Simulation summary

Formula  Space group  Method  Average DOS within approximately ±0.4 eV of the Fermi level [states/eV per atom]
BaSrAu2Sn2  Imm2  r2SCAN  0.742